Sr2MnMoO6 (Fm-3m): calculated and measured properties

Density. Experiment gives 5.516 g/cm³ ((NH4)3FeF6 type, X-ray density). Calculations give 6.12 g/cm³ with PBEsol.